{"compound": "orthorhombic Al6Ag6WMoTi2", "space_group": "Fmmm, no. 69", "method": "PBEsol", "calculated E_gap [eV]": 0.00}
{"compound": "trigonal Sn4HfSe10", "space_group": "P-3m1, no. 164", "system": "+1% biaxial strain in the (0001) plane", "method": "rev-vdW-DF2", "electron band mass [mₑ]": 0.38}
{"compound": "rhombohedral AgPtF6", "space_group": "R-3, no. 148", "method": "r2SCAN", "electronic DOS in a window of about ±0.2 eV centered on the Fermi energy [states/eV per atom]": 1.016}
{"compound": "ZrCrSe4", "space_group": "P2/m", "method": "SCAN", "remark": "doubtful: it includes the strain energy of another functional's geometry", "formation energy from the elements [eV per atom]": -1.06}
{"compound": "tetragonal Pb3GeSe4", "space_group": "I4/mmm, no. 139", "system": "on the lattice of Pb3SnSe4", "method": "GW (G0W0 from r2SCAN)", "calculated minimum direct band gap [eV]": 0.824, "median photon energy of the optical transitions [eV]": 2.945}
{"compound": "monoclinic Cs8SeSTe2", "space_group": "P2/m, no. 10", "system": "on the lattice of Rb8SeSTe2", "method": "SCAN+rVV10", "remark": "doubtful", "hole effective mass (harmonic mean over directions) [mₑ]": 1.813}
{"compound": "SrAg4Ge3", "space_group": "P4/mmm", "method": "r2SCAN", "volumetric mass density [g/cc]": 7.376, "average distance from each atom to its closest neighbor [angstrom]": 2.701, "a [angstrom]": 4.464, "lattice parameter c [angstrom]": 8.325, "avg. NN distance at the Ag site (5 neighbors) [angstrom]": 2.734}
{"compound": "monoclinic MoZr3Se2Te6", "space_group": "P2/m, no. 10", "method": "rev-vdW-DF2", "atomic volume [Å³ per atom]": 27.4}
{"compound": "triclinic ScInLi2SSe3", "space_group": "P1, no. 1", "method": "r2SCAN", "electron band mass [mₑ]": 0.80}
{"compound": "triclinic C14H16N2O6", "space_group": "P-1, no. 2", "system": "at 2 GPa", "method": "rVV10", "remark": "without LO-TO splitting", "highest optical phonon frequency at Γ [cm⁻¹]": 3521}
{"compound": "tetragonal Pt3ZrSr2Sb4", "space_group": "P-4m2, no. 115", "method": "AM05", "formation energy from the elements [eV per atom]": -0.77}
{"compound": "orthorhombic RhCoFeV", "space_group": "Pmmm, no. 47", "method": "r2SCAN", "remark": "doubtful", "magnetization M [μ_B/atom]": 0.70}